Computed values

compound & symmetry & theory & result \\
\hline
orthorhombic SrAuO2 & Pmma & DFT (r2SCAN) & mean Bader charge (Sr) 1.60 e; mean Bader charge (Au) 0.65 e; mean Bader charge (O) -1.13 e \\
tetragonal Na6BaHg2 & P4/mmm & DFT (r2SCAN) & width of hyperbolic range 0.00 eV; mean interband ε2 from 800 to 2500 nm 33 \\
CaVO2(PO4) & P21/c & r2SCAN shifted to the HSE06 gap & onset of direct absorption at 1 per μm 4.08 eV; theoretical onset above band gap 0.14 eV; onset of direct absorption at 10 per μm 4.27 eV; direct absorption at 589 nm 0.00 per μm; efficiency of an ideal solar cell 0.5 μm thick by direct absorption 0.0 % \\
monoclinic PbS3 & P21/m & r2SCAN+rVV10 & mean Bader basin volume (Pb) 27.1 Å³; mean Bader basin volume (S) 24.9 Å³ \\
hexagonal Er3NiAl3Ge2 & P-62m & DFT (r2SCAN) & mean interband ε2 from 800 to 2500 nm 16 \\
tetragonal BaAgAsS4 & I-4 & r2SCAN+rVV10 & nearest neighbours (As–S) 2.18 Å; nearest neighbours (Ag–S) 2.50 Å; nearest neighbours (Ba–S) 3.13 Å \\
rhombohedral Cs3Au3Bi2 & R-3m & r2SCAN+rVV10 shifted to the HSE06 gap & refractive index at long wavelengths 3.01; electronic permittivity 9.04; refractive index at 589 nm 4.22; birefringence at long wavelengths 0.149; birefringence at 589 nm 0.222; onset of direct absorption at 1 per μm 1.78 eV \\
rhombohedral strontium hafnium sulfide (SrHfS3) & R3c & r2SCAN shifted to the HSE06 gap & refractive index at long wavelengths 2.64; electronic permittivity 6.96; refractive index at 589 nm 2.98; birefringence at long wavelengths 0.011; birefringence at 589 nm 0.048; onset of direct absorption at 1 per μm 2.38 eV \\
orthorhombic KPbRhO4 & Imma & DFT (r2SCAN) & electron density of states mass 0.59 m_e; effective density of conduction states at 300 K 1.1e+19 per cm³; distance to the next conduction band 0.67 eV; hole mass 2.2 m_e; hole density of states mass 9.4 m_e; effective density of valence states at 300 K 7.3e+20 per cm³ \\
Ba2PdCuN & P4/mmm & DFT (r2SCAN) & shear modulus 28.3 GPa; Young's modulus 73.0 GPa; Poisson ratio 0.29; density 6.46 g/cm³; hydrostatic bulk modulus 58.0 GPa; universal anisotropy index 1.3 \\
trigonal Sr6N3H2Br & P-3m1 & DFT (r2SCAN) & electron density of states mass 1.9 m_e; effective density of conduction states at 300 K 6.7e+19 per cm³; distance to the next conduction band 0.06 eV; hole mass 18 m_e; hole density of states mass 27 m_e; effective density of valence states at 300 K 3.5e+21 per cm³ \\
cubic TiVRhAl & F-43m & DFT (r2SCAN) & gap slope with pressure -7.4 meV/GPa; theoretical gap slope with log volume 1.28 eV; theoretical least direct gap slope with log volume -0.76 eV; log moment slope with log volume 0.30; hydrostatic bulk modulus 173 GPa \\